DFT results

* tetragonal TiMoRh$_{3}$Co$_{3}$ [P4mm], +0.8% biaxial strain in the (001) plane: PBEsol density of states within about 0.2 eV of the Fermi level 0.823 states/eV per atom, energy relative to the unstrained cell 2.134 meV/atom, mean in-plane stress, positive in tension 3.286 GPa